First-principles data

At the PBEsol level, MoW4 (No. 166) shows an atomic volume of 15.6 Å^3/atom.